1. Ir4P4Te3S in R3: HSE06 theoretical bandgap energy 1.66 eV
2. Al5P4As in #119, at p = 1 GPa: HSE06 theoretical bandgap energy 2.18 eV
3. HfZr2GeC4 in P3m1: HLE17 theoretical bandgap energy 1.16 eV
4. Ga4Al4TeSe7 in #156, uniaxial [11-20] strain of -2%: vdW-DF theoretical bandgap energy 0.69 eV
5. V4Co4Si3Ge in #215: PBEsol theoretical bandgap energy 0.54 eV
6. Ta5Cr in C2/m, -2% uniaxial strain along [001]: r2SCAN theoretical bandgap energy 0.00 eV
7. WNi2Cu in #123: HSE12+SOC theoretical bandgap energy 0.00 eV
8. delafossite AgInO2 in R-3m, -2.4% uniaxial strain along [1-100]: GW (G0W0@r2SCAN) theoretical bandgap energy 1.66 eV; vs measured: unstrained AgInO2 (α, delafossite, R-3m): band gap 1.9 eV
9. Ir2InAl in P4/mmm: PBEsol theoretical bandgap energy 0.00 eV
10. MgZn4S4Te in #160: HSE06 theoretical bandgap energy 1.25 eV
11. TaMo2S5Se in P3m1: HSE06+D3(BJ) theoretical bandgap energy 0.00 eV
12. Zn2ScAl3O8 in #166, same cell size and shape as Zn2ScGa3O8: HSE06 theoretical bandgap energy 5.01 eV